Calculated properties

* bare monoclinic HfO2(001), ordered monolayer of the carboxylic acid C7H5F9O2 (R-COOH → RCOO* + H*, R = 1H,1H,2H,2H-perfluorohexyl, H* on a surface anion), 2.53 molecules per nm², 2 per cell: rev-vdW-DF2 (remark: includes a rearrangement of the surface) count of tail torsion angles in the gauche state 0 per cell, mean count of surface attachment bonds 2 per molecule, average length of the bonds between the molecule's oxygen and surface hafnium 2.18 angstrom
* monoclinic zirconium(IV) oxide, (Cl_O–Sr_Zr) defect complex, charge -2, spin 1/2, on the O site with 3 Zr at a mean 2.09 Å, about C1 symmetry, nucleus: Zr with 6 O at 2.03 to 2.30 Å and 1 Cl at 2.49 Å, with the most spin: DD-PBE0 on HSE06 geometries (remark: hardly checked against measurements for such a metal; much of the isotropic part may be the PAW potential's error; the isotropic part is numerically unsure by about 3 MHz; the orbital term is left out, and may be large; the isotropic part lacks core polarization) isotropic component of the ⁹¹Zr hyperfine tensor 61.9 MHz
* aluminium nitride, Os_Al defect, charge 0, spin 1/2, about Cs symmetry, nucleus: Al with 4 N at 1.86 to 1.89 Å, 3.12 Å from the atom with the most spin, mean of 2 alike: HSE06 hybrid DFT (remark: the isotropic part lacks core polarization) a_iso(²⁷Al) -8.45 MHz, b(²⁷Al) = (A∥ − A_iso)/2 0.97 MHz
* initially bare Si(111), with adatoms and rest atoms (2×2), after adsorbing 3.9 HBr per nm², 1.53 nm² cell: r²SCAN+rVV10 (remark: a rebuilt layer, which a real surface needn't reach) mean Bader charge per added bromine atom bonded to 1 Si -0.69 e, average Br–Si distance for added Br with 1 bonded Si neighbours 2.249 angstrom
* V_O–H pair near the orthorhombic Hf0.5Zr0.5O2(100)/amorphous SiO2 heterointerface, 5.9 Å deep in the o-phase Hf0.5Zr0.5O2, relative to interface 1: HSE06 hybrid DFT (remark: one site in one model; the passivant doesn't stay bonded at the defect; its depth differs with its charge; not checked against measurements) energy released on binding a free H atom, with the defect in charge state +2 both before and after 1.26 eV
* hexagonal La2O3 [P-3m1], Hf on La's site next to Si on La's site, in its lowest form at each charge: DD-r²SCAN (remark: not checked against measurements) V_rel (q = +2, EF = VBM) -8.4 Å3, relaxation volume for q = +2, EF at the CBM -7.4 Å3, strain derivative of the defect formation energy, dE_f/dε, for biaxial tension in the (001) plane, q = +2, EF at the VBM 451 meV/%, rate of change of the formation energy with uniaxial-stress tensile strain along [100], q = +2, Fermi energy at the valence band edge, lowest value over orientations 78 meV/%, upper limit over orientations of the formation energy vs. tensile strain slope, uniaxial stress along [100], charge +2, Fermi energy at the valence band edge 92 meV/%
* clean, distorted cubic TaN(100) surface, Ti atom (bonded to 4 O, and to N of the surface) of intact adsorbed Ti(OiPr)4, areal coverage of 0.65 per square nanometer: RPBE ΔSCF on r²SCAN+rVV10 geometries (remark: not checked against measurements; the thin slab distorts; the surface is metastable, as it has a lower form; the slab is probably too thin, so it may be 0.4 eV off; less sure for a transition metal in a compound) core-level Ti 2p3/2 binding-energy shift (relative to Ti bonded to 4 O in gaseous Ti(OiPr)4, after adding the adsorbate-free surface's work function) -3.98 eV
* ruthenium interstitial in amorphous ZrSiO4, charge +2, Fermi level at the gap centre, ⟨lowest-energy site⟩ averaged over the simulation cells: PBEsol on r²SCAN geometries (remark: not checked against measurements; a learned potential made the glass; this method may prefer other sites) E_sol vs. bulk Ru 3.55 eV, solution energy relative to a free ruthenium atom -4.22 eV
* Ge(100)(2×1)-Cl (one Cl atop each dimer atom) with 1.6 F per nm² substituted for Cl, removal of one surface atom as GeF2(g), 1.28 nm² supercell: RPBE//r²SCAN+rVV10 (remark: not checked against measurements; an upper bound) minimum removal energy over the sites sampled, any ligands coming from the surface 1.31 eV
* InMe3 adsorbed on a free monolayer of MoSe2, coverage 0.66 × 10¹⁴ cm⁻², molecular state: RPBE-D3//r²SCAN+rVV10 (remark: not checked against measurements) ΔE_ads (negative means binding) -0.63 eV
* O vacancy near the interface of orthorhombic HfO2(100) on amorphous Al2O3, d = 1.3 Å from interface 1 into a-Al2O3, local coordination 3 × Al: TASK (remark: one site in one model; includes a wider rearrangement of the stack; not converged with the cell's size; a lower structure may be missing; the same calculation in HSE06 missed its lab check) E(+2/0) − Ev, orthorhombic HfO2 3.55 eV
* Br-doped 2H-MoSe2 (P63/mmc, 6.25% of Se sites substituted, 2.0×10²¹ cm⁻³), layered crystal in bulk form, neutral dopant superlattice, r2SCAN+rVV10 cell parameters of the undoped host, SOC excluded: HSE06 on r²SCAN+rVV10 geometries (remark: not checked against measurements; unreliable, as the coarse k-mesh may polarize the carriers falsely; its carriers are neither clearly free nor bound) Ev(minority spin) − Ev(majority spin) 0.128 eV
* Mo3Al [No. 223], neutral V_Mo defect: RPBE on r²SCAN geometries (remark: not checked against measurements) E_f (bulk Mo reference) 3.05 eV
* amorphous In-Zn mixed oxide with a molar In-to-Zn ratio of 5:1, O atom (bonded to 4 In; 3.94 Å from the defect) at interstitial H (charge +1; as a hydroxyl; nearest metals In at 2.5 Å, In at 2.6 Å, In at 2.7 Å, In at 2.8 Å and Zn at 2.9 Å): LAK on r²SCAN geometries (remark: such values missed their lab check; a learned potential made the glass) C_Q (e²qQ/h) of ¹⁷O 2.31 MHz
* HfZrO4 [Pc], Al on Hf's site next to W on Hf's site, polar orthorhombic phase, Hf and Zr in alternate (001) planes, charge 0, spin 1/2, about C1 symmetry, nucleus: Zr with 7 O at 2.06 to 2.27 Å, 3.39 Å from the atom with the most spin: HSE06 hybrid DFT local spin population from Voronoi analysis 0.007 electrons, net s-electron spin within the atom's projector augmented-wave sphere 0.002 electrons, atomic d spin population ρd (PAW sphere) 0.005 electrons
* proton dissociation step [Au(NO3)(H2O)3]^2+ <=> [Au(NO3)(OH)(H2O)2]^+ + H^+ in water, ligand, in any protonation state: nitrate: ωB97M-V/SMD//B3LYP-D4 with 12 explicit outer waters (remark: this method missed its lab check; the method's mean absolute error on like measurements is 1.6 log units) −log₁₀ Ka (T = 25 °C) -3.0, ΔrG° at 25 °C -17.2 kJ mol⁻¹
* Al/Mo co-substituted Pca2₁ Hf0.5Zr0.5O2 (Al on 12.5% of cation sites, Mo on 6.25% of cation sites), cell and ions relaxed to zero stress, single Hf13Zr13Al4Mo2O64 SQS cell, single-domain state, 1 along the long axis, 3 along P measured from the fluorite phase: r2SCAN meta-GGA (remark: not checked against measurements; uncertain, as one strain is very soft) d33 -6.2 pm/V, d31 -33.4 pm/V, d32 2.1 pm/V, d15 -32.6 pm/V, d24 -0.1 pm/V
* bixbyite yttrium sesquioxide, Zn_Y defect, Y site with 6 O ligands, mean bond length 2.28 Å, net spin moment 3 μB when the charge is +2 and 2 μB when it is +1, metastable geometry at charge +2: HSE06 hybrid DFT (remark: the same atoms are lower as another defect; the host also self-traps holes; such energies were too low in their lab check) vertical optical transition energy for hole ionization at q = +2 1.26 eV
* gallium mononitride, Cr_Ga defect, charge -1, spin 2, about C3v symmetry, nucleus: N with 4 Ga at 1.93 to 1.96 Å, 4.95 Å from the atom with the most spin, mean of 6 alike: DD-PBE0 on HSE06 geometries ¹⁴N Fermi contact hyperfine constant 1.11 MHz, axial part b of the ¹⁴N hyperfine interaction (A∥ = a_iso + 2b) 0.09 MHz, ¹⁴N nuclear quadrupole coupling constant -0.30 MHz, local spin population from Voronoi analysis 0.005 electrons
* amorphous InGaZnO4 with 6.9 OH per nm², surface O atom (bonded to Zn and Ga, and to Ta of the adsorbate; 0.5 Å below the adsorbate-free surface's top heavy atom) beside the adsorbed product of the step O-H* + O-Ta(NMe2)4* → (O)2Ta(NMe2)3* + HNMe2 (earlier: Ta(NMe2)5 binds at O-H and loses NMe2 as HNMe2), coverage 0.86 per nm²: r²SCAN+rVV10 (remark: one small patch, and a learned potential made the glass; the surface is metastable, as it has a lower form; the product may have lower forms) bonded O–Zn distance 1.94 angstrom, bonded O–Ga distance 2.02 angstrom, surface–adsorbate O–Ta bond length 2.02 angstrom
* bixbyite diindium trioxide, Al_In defect, site 8a, first coordination shell 6 × O, average site–O distance 2.18 Å: r2SCAN meta-GGA (remark: this charge state isn't settled) shortest Al–O bond length, q = +2 1.84 angstrom, Al displacement from the ideal lattice site, charge state +2 0.22 angstrom
* Ti_Si in ZrSi2(021) (Si termination, depth 5.3 Å), lattice parameters c < a < b, Ti relaxed off-site: rev-vdW-DF2 perpendicular height of titanium measured from the outermost atoms of the clean surface -4.47 angstrom, Ti displacement from the ideal lattice site 0.82 angstrom, Ti–Si nearest-neighbour distance 2.44 angstrom, Ti–Zr nearest-neighbour distance 2.74 angstrom, AIM atomic charge q_Ti 0.85 e, largest host-lattice atomic displacement u_max 0.27 angstrom
* Si–O bond-breaking reaction of the HF2⁻ anion with the tin silicate cluster SiF3-OSn(OH)3 in water, 3 extra explicit H2O, [etchant] = 1 M, associative pathway: r²SCAN-D4/SMD//B3LYP-D4 (remark: this method missed its lab check; another path, with a much lower barrier, may be taken instead; the metal has fewer neighbors than in many solids, so may react far more easily than its film; the metal may hold too few waters; forms with a further bridge, which can be much lower, were left out) maximum Gibbs energy rise from the reactants or any minimum to a later transition state at 25 °C 27.2 kJ mol⁻¹, base-10 logarithm of the per-bond Eyring rate in s⁻¹ at 25 °C and an etchant concentration of 1 mol L⁻¹ 8.0
* P6_3mc ZnO with a substitutional Pb_Zn concentration of 5.9×10²⁰ cm⁻³ (1.39% of Zn sites), periodic doping, neutral charge state, lattice vectors held at pristine r2SCAN values, 3m symmetry at the dopant: r2SCAN meta-GGA (remark: not checked against measurements) mean bond distance between the lead atom and its first neighbours 2.313 angstrom, minimum nearest-neighbour distance of Pb 2.294 angstrom, longest first-neighbour distance around the lead atom 2.370 angstrom, displacement of the Pb atom from its ideal lattice site 0.08 angstrom, ⟨dNN⟩ of the replaced atom in the pure host 1.973 angstrom